Task: estimate the DFT-PBEsol result for Pt2PdSi (space group P21/m, monoclinic).
Answer: average distance from the Pd site to its 8 nearest neighbors 2.735 Å